Calculated properties

Calculations on the B–Na complex (B_Si–Na_i) in Si-I (charge 0, C3v symmetry, local vibrational mode: the highest of 2) with PBEsol at r2SCAN's lattice yield a harmonic wavenumber for a supercell of 64 lattice sites with single-k-point sampling of 681 cm⁻¹.